Simulation summary

Rh1 W1 in Pmma, no. 51 by PBEsol (remark: without LO-TO splitting) → highest Γ-point phonon frequency 224 cm-1
GaSb2BP4 in Pm by PBEsol (remark: without LO-TO splitting) → highest Γ-point phonon frequency 723 cm-1